Computed values

ScMoN3 (P4mm) | PBE | density 4.515 g/cm³ | mean distance to the nearest neighbour 1.926 Å | lattice constant a 3.752 Å | lattice constant c 4.778 Å | mean distance from the Sc site to its 4 nearest neighbours 2.141 Å
tetragonal Cu$_{3}$SSe$_{2}$ (#129) | rev-vdW-DF2 | density 5.786 g/cm³ | mean distance to the nearest neighbour 2.369 Å | lattice constant a 3.732 Å | lattice constant c 15.69 Å | mean distance from the Cu site to its 8 nearest neighbours 2.517 Å